Calculated properties

Within r2SCAN with HSE06 band edges, an interstitial Zn atom in rhombohedral aluminum trifluoride (remark: a lower state may be missing; the host's gap may be too narrow) is found to have a transition level above valence band (+1/0) of 7.29 eV and a transition level below conduction band (+1/0) of 3.22 eV.
Within transition-state theory on rev-vdW-DF2//r2SCAN+rVV10, the reaction OctSH → C8H17S* + H* (by S-H scission, on the surface's metal atoms; OctSH = 1-octanethiol) on clean (100)-oriented TiN surface (1.78 nm² cell, gas at 10 Pa) (remark: this method missed its lab check on sticking probabilities; a structure isn't fully relaxed; crowded by its periodic images) is found to have a Arrhenius activation energy of the reaction from the adsorbed state (250 °C) of 0.59 eV, a log10 of the rate constant of the reaction from the adsorbed state in s⁻¹ (250 °C) of 7.4, a log10 of the reverse rate constant in s⁻¹ (250 °C) of 5.4 and a log10 of the reaction probability per collision (250 °C) of -0.3.
A surface Cu atom (bonded to 9 Cu; level with the surface's top heavy atom; one of 16 alike) of clean Cu(111) was studied in PBEsol ΔSCF on r2SCAN+rVV10 geometries, where its core-level Cu 2p3/2 binding energy (from the Fermi level, calibrated to one measured line) equals 932.49 eV and its core-level Cu 2p3/2 binding-energy shift (relative to the substrate's own line) equals -0.32 eV.
the metathesis reaction TiF₄ + BCl₃ → TiClF₃ + BCl₂F in the gas phase was studied in ωB97X-D3(BJ), where its reaction entropy at 298 K and 1 bar equals 20.4 J/(mol K) and its zero-point contribution to the reaction enthalpy equals 1.7 kJ/mol.
Within transition-state theory on HSE06-D3(BJ)//r2SCAN+rVV10, the reaction O-Mg(C5H5)* + H2O → O-Mg(OH)* + CpH (co-reactant's ligand exchange; following O-H* + MgCp2 → O-Mg(C5H5)* + CpH; the grafted Mg is bonded to one O and two OH of the surface) on hydroxylated MgO(111) with 13.1 bridging OH groups nm⁻² (0.91 nm² cell) (remark: r2SCAN+rVV10 missed its lab check on barriers; a lower path may exist; the products lie above the transition state) is found to have a log10 of the rate constant of crossing the barrier in s⁻¹ (from the adsorbed state, 300 °C) of 4.8 and a log10 of the rate constant of crossing the barrier in s⁻¹ (from the adsorbed state, 400 °C) of 6.1.
The reaction Hf* + 4 F* + 4 CH3OH(g) → Hf vacancy + Hf(OCH3)4(g) + 4 HF(g) at a top Hf atom (originally bonded to 6 F) on HfF₄(100) (1.52 nm² cell) was studied in r2SCAN+rVV10 (remark: this method missed its lab check on which materials etch), where its overall reaction energy per atom removed equals 5.53 eV.
Within ωB97M-V//r2SCAN+rVV10, tetrakis(ethylmethylamido)hafnium adsorbed on a full inhibitor layer of butylphosphonic acid (bound by BuPO3H2 + OH* → PC4H10O3* + H2O; 3.4 per nm²) on a-SiO₂ (4.1 OH/nm²) (1.45 nm² cell) (remark: not checked against measurements; one patch of a glass that a learned potential made; the slab has a lower form) is found to have a molecular adsorption energy (negative if bound) of -1.11 eV.
Within r2SCAN+rVV10, layered hexagonal (held flat) AlN with Mg on 16.7% of the cation sites and Ta on 8.33% of the cation sites (clamped to the wurtzite phase's (0001) plane at +3% biaxial strain, one quasi-random Al36Mg8Ta4N48 cell) is found to have a volume per cation site of 19.95 Å³, a c/a ratio of 1.311 and a mean in-plane stress (positive if tensile) of -12.6 GPa.
The removal of one surface atom as H2O(g) on hydroxylated α-Al₂O₃(0001) with 15.3 bridging OH/nm², after adsorption of 5.8 HCl/nm² (1.37 nm² cell) was studied in rev-vdW-DF2//r2SCAN+rVV10 (remark: not checked against measurements; an upper bound), where its removal energy (at the easiest site found, with any ligands taken from the surface) equals 1.35 eV.
Ir(CH₂CHCH₂)₂* + H* -> Ir(CH₂CHCH₂)* + CH₃CHCH₂* on Ir (211) was studied in harmonic transition-state theory on RPBE//rev-vdW-DF2, where its log10 of the forward rate constant in s⁻¹ (200 °C, per site at unit coverages) equals -0.1, its log10 of the forward rate constant in s⁻¹ (300 °C, per site at unit coverages) equals 2.2, its log10 of the forward rate constant in s⁻¹ (400 °C, per site at unit coverages) equals 3.8 and its log10 of the backward rate constant in s⁻¹ (300 °C, per site at unit coverages) equals 0.4.
Within r2SCAN+rVV10, a coherent epitaxial Re film on W(100) (1 monolayer) (remark: the slab's magnetism may be an artefact) is found to have a work function of 4.25 eV, a shortest distance from the first layer to substrate W of 2.59 Å, a Bader charge per atom of the first layer of -0.55 e, a magnitude of the top layer's Hirshfeld spin moment per atom of 0.01 μB and a top layer's d-band centre relative to the Fermi level of -0.60 eV.
Within DFT-r2SCAN, interstitial O in Ni3Si [Pm-3m] (most stable site, O next to 1 Si and 3 Ni) is found to have a shortest O-Si distance of 1.65 Å, a shortest O-Ni distance of 1.82 Å and a distance of O from the nearest ideal Si site of 1.37 Å.
the MoSi₂(101̄1) surface reaction MoOI* → MoI* + O* (hexagonal crystal structure, Si-terminated slab) was studied in harmonic transition-state theory on rev-vdW-DF2 (remark: this method missed its lab check on barriers), where its log10 of the forward rate constant in s⁻¹ (200 °C) equals 7.6, its log10 of the forward rate constant in s⁻¹ (300 °C) equals 8.5, its log10 of the forward rate constant in s⁻¹ (400 °C) equals 9.2 and its log10 of the backward rate constant in s⁻¹ (300 °C, per site at unit coverages) equals 9.7.
Si* on hcp Ru(112̄0), one adsorbate per cell (80 Å² surface cell) was studied in LAK + Boltzmann transport (remark: the same calculation in r2SCAN missed its lab check), where its diffuseness 1 - p of electron scattering (share of drift momentum lost, 0 if specular) equals 0.753, its added resistivity times thickness per surface of a thick film (averaged over current directions) equals 5.78 μΩ cm nm, its added resistivity times thickness per surface of a thick film (current along [0001]) equals 2.90 μΩ cm nm, its added resistivity times thickness per surface of a thick film (current along [1-100]) equals 8.65 μΩ cm nm, its diffuse-scattering cross-section per defect equals 8.5 Å² and its rise in resistivity times thickness over the clean surface's, scaled to one defect per nm² equals 0.65 μΩ cm nm.
Within ωB97M(2)//PBE0-D3(BJ), the gas-phase reaction [La(OH)3]2 → 2 La(OH)3 (remark: not checked against measurements) is found to have a dissociation enthalpy at 298 K of 225.5 kJ/mol.
SiClN(CH3)2 adsorbed on Si-terminated TaSi2(10-12) was studied in rev-vdW-DF2, where its shortest bond from adsorbate N to surface Si equals 1.94 Å, its shortest bond from adsorbate Si to surface Si equals 2.49 Å, its shortest bond from adsorbate Si to surface Ta equals 2.61 Å, its C-N bond length within the adsorbate equals 1.48 Å, its N-Si bond length within the adsorbate equals 1.92 Å and its Si-Cl bond length within the adsorbate equals 2.13 Å.
Within r2SCAN-D4//ωB97X-D3(BJ), the gas-phase ion-pair formation e⁻ + EtCOOH → CH2C(O)OH⁻ + CH3⁺ + e⁻ (parent molecule: propionic acid) (remark: not checked against measurements) is found to have a thermochemical threshold energy at 0 K of 11.86 eV.
Within harmonic transition-state theory on RPBE//rev-vdW-DF2, the reaction Mo(NH2)I2* → Mo(HI)(NH)I* on Mo/N-terminated β-Mo2N(001) (remark: the program warned about an electronic state; the barrier may be far too high, as the path may not begin at the reactant's lowest pose; only an estimate, as no saddle converged) is found to have a log10 of the forward rate constant in s⁻¹ (200 °C) of -12.1, a log10 of the forward rate constant in s⁻¹ (300 °C) of -7.5, a log10 of the forward rate constant in s⁻¹ (400 °C) of -4.2 and a log10 of the backward rate constant in s⁻¹ (300 °C) of 5.6.
Within DD-r2SCAN, P on Si's site next to interstitial H in β-Si3N4 [P63/m] (in its lowest form at each charge) (remark: the pair may not be bound; not checked against measurements) is found to have a lowest principal value of the elastic dipole (positive if it expands the crystal) (charge +2, Fermi level at the valence band top) of -4.2 eV, a middle principal value of the elastic dipole (positive if it expands the crystal) (charge +2, Fermi level at the valence band top) of -0.6 eV and a highest principal value of the elastic dipole (positive if it expands the crystal) (charge +2, Fermi level at the valence band top) of 1.2 eV.
Within r2SCAN on r2SCAN+rVV10 geometries, a C atom (bonded to 3 H and C; one of 4 alike) of gaseous tetraethoxotitanium (Ti(OEt)4) (isolated molecule) is found to have a Bader charge of C (ground state) of 0.01 e, a Bader charge of C (with the core hole, counting its charge) of -1.09 e and a range of the initial-state C 1s shifts over the like atoms (highest less lowest) of 0.20 eV.
Si-site Ni in β-carborundum (in its lowest form at each charge) was studied in DD-r2SCAN (remark: not checked against measurements), where its transition level above valence band (0/-1) equals 1.08 eV, its pressure coefficient of the transition level's height above the valence band (0/-1) equals 8 meV/GPa and its pressure coefficient of the transition level's depth below the conduction band (0/-1) equals -9 meV/GPa.
Within HSE06-D3(BJ)//r2SCAN+rVV10, the etch step *Ga + *OH + HI(g) → *Ga-I + H2O(g) (HI turning OH into H2O) on GaAs(110), with one OH on each top Ga and one H on each top As (1.35 nm² cell) (remark: not checked against measurements; the surface is metastable, as it has a lower form) is found to have a reaction energy (from the separated reactants to the separated products) of -1.28 eV, a reaction energy (from the separated reactants to the adsorbed products, before desorption) of -1.79 eV and a desorption energy of the gaseous product of 0.51 eV.
Within r2SCAN-D4//PBE0-D3(BJ), the gas-phase reaction SbH2(vinyl) → SbH3 + C2H2 (remark: not checked against measurements; the program warned about an electronic state) is found to have an activation enthalpy at 298 K (one step) of 282.1 kJ/mol.
Within r2SCAN+rVV10, MoO₂Cl₂ adsorbed on CH₃-terminated Si(111), with one CH₃ on each top Si atom (coverage 0.87 per nm², intact) (remark: the gap nearly closes, so it's sensitive to the cell and method) is found to have a shortest nonbonded distance from adsorbate Mo to surface C of 3.66 Å, a largest change in Mo-Cl bond length on adsorption of 0.009 Å and a largest change in Mo-O bond length on adsorption of 0.007 Å.